CaAlNO (Pmc21) by AM05 → conduction-band effective mass 0.37 m0
AlGaInAs3 (Pmm2, No. 25) by PBEsol+D3(BJ) → conduction-band effective mass 0.04 m0